{"compound": "initially bare Si(111)-(2×2) adatom–rest-atom surface after adsorption of 0.7 HF per nm²", "system": "surface unit cell of 1.53 nm²", "method": "HSE06//r²SCAN+rVV10", "remark": "a rebuilt layer, which a real surface needn't reach; r2SCAN+rVV10 missed its lab check on level shifts", "E_HOMO of the slab's top half (vs. vacuum level) [eV]": -4.90, "lowest empty level of the top half of the slab, measured from vacuum [eV]": -4.36}
{"compound": "rearranged form of fluorinated α-Al2O3(1-102), with terminal F and bridging F, after adsorbing 4.9 HF per nm²", "system": "surface unit cell of 1.22 nm²", "method": "HSE06//r²SCAN+rVV10", "remark": "a rebuilt layer, which a real surface needn't reach", "E_HOMO of the slab's top half (vs. vacuum level) [eV]": -9.40, "lowest empty level of the top half of the slab, measured from vacuum [eV]": -1.81}